First-principles data

(2×2)-O_fcc/Ir(111) at θ_O = 0.25, I atom (bonded to Si, and to Ir of the surface) of intact adsorbed SiH2I2, surface coverage 0.98 nm⁻² by PBEsol ΔSCF on r2SCAN+rVV10 geometries (remark: its lab check passed, but had no case like this; at best metastable, as a reacted form is lower) => core-level I 3d5/2 binding energy (from the Fermi level, calibrated to one measured line) 619.48 eV
tetragonal P42/nmc Hf0.5Zr0.5O2 with Ge substituting 6.25% of the cations, coherent with the (111) plane of the polar phase at +1% biaxial strain, in its own most stable orientation, one SQS supercell (Hf15Zr15Ge2O64) by DFT-PBEsol (remark: not checked against measurements; the tetragonal cell is distorted, and is tetragonal only on average) => shortest edge of the pseudocubic cell 5.040 Å, middle edge of the pseudocubic cell 5.088 Å, longest edge of the pseudocubic cell 5.202 Å